* RbMg4P2Sb (P4/mmm): GGA-PBEsol (remark: doubtful) average high-frequency dielectric constant 7.481, Tr(κL)/3 at room temperature 1.406 W/(m·K), lattice contribution to the thermal conductivity normal to the c axis at room temperature 1.945 W/(m·K), κph ∥ c at room temperature 0.329 W/(m·K), average κL at room temperature (isotopically pure) 1.446 W/(m·K), mean long-wavelength refractive index 2.735
* CdCaSrTeO6 (Cm): HLE16 average high-frequency dielectric constant 3.507, mean long-wavelength refractive index 1.873
* Li2KSbSe4 (I-42m): r²SCAN average high-frequency dielectric constant 4.855, mean long-wavelength refractive index 2.204
* In2STe2 (I41md): GGA-PBEsol (remark: doubtful) average high-frequency dielectric constant 6.559, mean long-wavelength refractive index 2.561
* ordered Rb0.5Li0.5I (Immm): AK13 average high-frequency dielectric constant 2.553, mean long-wavelength refractive index 1.598
* NbScSrBaO6 (Cm): r²SCAN average high-frequency dielectric constant 4.633, mean long-wavelength refractive index 2.152
* ordered Ba0.875Ca0.125O (P-6m2): GGA-PBEsol average high-frequency dielectric constant 4.642, mean long-wavelength refractive index 2.155, birefringence Δn (ne − no) 0.052
* ordered Mg0.5Cd0.25Zn0.25Se (Amm2): r²SCAN average high-frequency dielectric constant 5.222, mean long-wavelength refractive index 2.285
* ZnPtNbLi (F-43m): GGA-PBEsol (remark: doubtful) average high-frequency dielectric constant 27.25, mean long-wavelength refractive index 5.220
* InSc4AlN6 (P3m1): GGA-PBEsol (remark: doubtful) average high-frequency dielectric constant 10.20, Tr(κL)/3 at room temperature 10.24 W/(m·K), lattice contribution to the thermal conductivity normal to the c axis at room temperature 11.76 W/(m·K), κph ∥ c at room temperature 7.204 W/(m·K), average κL at room temperature (isotopically pure) 10.25 W/(m·K), mean long-wavelength refractive index 3.193
* LuKCs2Cl6 (Fm-3m): DFT-LDA average high-frequency dielectric constant 2.701, mean long-wavelength refractive index 1.643, birefringence Δn (ne − no) 0.000
* Be2MgSe2S (Cc): r²SCAN average high-frequency dielectric constant 4.946, mean long-wavelength refractive index 2.224
* GaIn2NaI4 (P2/m), uniaxial [001] strain of +0.75%: GGA-PBEsol (remark: doubtful) average high-frequency dielectric constant 7.240, mean long-wavelength refractive index 2.691
* ordered Rb0.2Cs0.6K0.2F (Cm): r²SCAN average high-frequency dielectric constant 2.188, mean long-wavelength refractive index 1.479
* BSb (P42/mnm): HLE16 (remark: doubtful) average high-frequency dielectric constant 10.05, mean long-wavelength refractive index 3.170
* SnSi6C7 (I-4m2): GGA-PBEsol (remark: doubtful) average high-frequency dielectric constant 7.454, Tr(κL)/3 at room temperature 160.2 W/(m·K), lattice contribution to the thermal conductivity normal to the c axis at room temperature 209.0 W/(m·K), average κL at room temperature (isotopically pure) 194.2 W/(m·K), mean long-wavelength refractive index 2.730
* SnPbO3 (R3m): DFT-LDA average high-frequency dielectric constant 5.800, mean long-wavelength refractive index 2.408, birefringence Δn (ne − no) -0.035
* Rb2SeCl4I2 (I4/mmm): GGA-PBEsol average high-frequency dielectric constant 5.202, mean long-wavelength refractive index 2.281
* Bi2Sb4O8S (P-1): r²SCAN average high-frequency dielectric constant 5.851, mean long-wavelength refractive index 2.419
* AlBeSiP3 (Cc): r²SCAN average high-frequency dielectric constant 8.371, mean long-wavelength refractive index 2.893
* SrAs2O6 (P-31m): BLYP average high-frequency dielectric constant 3.582, mean long-wavelength refractive index 1.893, birefringence Δn (ne − no) -0.227
* Cs2SeF2Br3Cl (Fmm2): GGA-PBEsol average high-frequency dielectric constant 3.472, mean long-wavelength refractive index 1.863
* AgCs2Cl7 (I4/mmm), uniaxial [001] strain of +2.4%: GGA-PBEsol (remark: doubtful) average high-frequency dielectric constant 5.497, mean long-wavelength refractive index 2.345
* ordered Sn0.1Si0.9 (I-4): GGA-PBEsol (remark: doubtful) average high-frequency dielectric constant 14.37, Tr(κL)/3 at room temperature 29.59 W/(m·K), lattice contribution to the thermal conductivity normal to the c axis at room temperature 29.89 W/(m·K), κph ∥ c at room temperature 28.98 W/(m·K), average κL at room temperature (isotopically pure) 31.22 W/(m·K), mean long-wavelength refractive index 3.790
* Cu2AuPS4 (I-42m): GGA-PBEsol (remark: doubtful) average high-frequency dielectric constant 12.13, mean long-wavelength refractive index 3.483
* ordered CaHg0.5Zn0.5Te2 (R3m): r2SCAN+D4 (remark: doubtful) average high-frequency dielectric constant 6.582, mean long-wavelength refractive index 2.566
* Rb2KTlCl4 (P2/m), on the lattice of Rb2KTlBr4: HLE16 average high-frequency dielectric constant 2.033, mean long-wavelength refractive index 1.426
* Tl2ZrBr5I (I4mm): GGA-PBEsol average high-frequency dielectric constant 4.883, mean long-wavelength refractive index 2.210
* InTlSeCl6 (I-4), uniaxial [001] strain of -1.6%: r²SCAN average high-frequency dielectric constant 4.538, mean long-wavelength refractive index 2.130
* MgSrNBr (R-3m): r2SCAN+D3(BJ) average high-frequency dielectric constant 4.820, mean long-wavelength refractive index 2.196, birefringence Δn (ne − no) -0.031
* Mg2CaSb2O8 (P-3): r²SCAN average high-frequency dielectric constant 2.829, mean long-wavelength refractive index 1.682, birefringence Δn (ne − no) 0.011
* BaSrAsBr (R3m): GGA-PBEsol (remark: doubtful) average high-frequency dielectric constant 6.231, mean long-wavelength refractive index 2.496